Calculated properties

crystal & space group & theory & result \\
\hline
Ho3GaO6 & Cmc21 & DFT-r2SCAN & 2p orbital population per O atom (occupied states) 4.9; centroid of the occupied O 2p PDOS (E$_{VBM}$ = 0) -1.80 eV \\
IrCu$_3$ intermetallic & P4/nmm & DFT-r2SCAN & 5d orbital population per Ir atom (occupied states) 7.9; centre of gravity of the occupied Ir 5d states with respect to the Fermi energy -3.86 eV; 3d orbital population per Cu atom (occupied states) 9.8; centre of gravity of the occupied Cu 3d states with respect to the Fermi energy -2.93 eV \\
C$_2$H$_4$N$_2$O$_2$ & P2$_1$/c & r2SCAN+rVV10 & 2p orbital population per C atom (occupied states) 2.6; centroid of the occupied C 2p PDOS (E$_{VBM}$ = 0) -5.11 eV; 1s orbital population per H atom (occupied states) 0.5; centroid of the occupied H 1s PDOS (E$_{VBM}$ = 0) -6.76 eV; 2p orbital population per O atom (occupied states) 4.5; centroid of the occupied O 2p PDOS (E$_{VBM}$ = 0) -3.28 eV \\
protactinium vanadium oxide (PaVO$_5$) & C2/c & DFT-r2SCAN & 2p orbital population per O atom (occupied states) 4.6; centroid of the occupied O 2p PDOS (E$_{VBM}$ = 0) -2.05 eV \\
RbNpSbO$_6$ & Imma & r2SCAN+U & 4p orbital population per Rb atom (occupied states) 6.0; centroid of the occupied Rb 4p PDOS (E$_{VBM}$ = 0) -9.27 eV; 6d orbital population per Np atom (occupied states) 1.7; centroid of the occupied Np 6d PDOS (E$_{VBM}$ = 0) -3.36 eV; 5f orbital population per Np atom (occupied states) 3.5; centroid of the occupied Np 5f PDOS (E$_{VBM}$ = 0) -1.59 eV \\
Sc$_8$PTe$_4$S$_3$ & R-3m & DFT-r2SCAN & 3d orbital population per Sc atom (occupied states) 2.0; centre of gravity of the occupied Sc 3d states with respect to the Fermi energy -2.94 eV; 3p orbital population per P atom (occupied states) 4.1; centre of gravity of the occupied P 3p states with respect to the Fermi energy -3.76 eV; 5s orbital population per Te atom (occupied states) 1.7; centre of gravity of the occupied Te 5s states with respect to the Fermi energy -12.33 eV \\
gadolinium rhenium oxide (Gd$_3$ReO$_7$) & Cmcm & DFT-r2SCAN & 5d orbital population per Gd atom (occupied states) 1.1; centroid of the occupied Gd 5d PDOS (E$_{VBM}$ = 0) -4.58 eV; 4f orbital population per Gd atom (occupied states) 7.1; centroid of the occupied Gd 4f PDOS (E$_{VBM}$ = 0) -4.30 eV; 5d orbital population per Re atom (occupied states) 4.3; centroid of the occupied Re 5d PDOS (E$_{VBM}$ = 0) -4.81 eV \\
Hf$_5$Fe$_4$Zn intermetallic & P4/mmm & DFT-r2SCAN & 5d orbital population per Hf atom (occupied states) 3.2; centre of gravity of the occupied Hf 5d states with respect to the Fermi energy -2.25 eV; 3d orbital population per Fe atom (occupied states) 6.9; centre of gravity of the occupied Fe 3d states with respect to the Fermi energy -1.60 eV; 3d orbital population per Zn atom (occupied states) 9.9; centre of gravity of the occupied Zn 3d states with respect to the Fermi energy -7.39 eV \\